Si dangling bond (backed by three C) with added SH near the interface of SiO2 on the polar faces of 4H-SiC, 0.8 Å into the 4H-SiC from interface 1, the Si face, (0001), of 4H-SiC against SiO2 by HISS (remark: one site in one model; shallow levels aren't counted; a lower structure may be missing; the passivant also bonds to other atoms) => stable charge with the Fermi level at the VBM of 4H-SiC 1 e, stable charge with the Fermi level at the CBM of 4H-SiC 0.00 e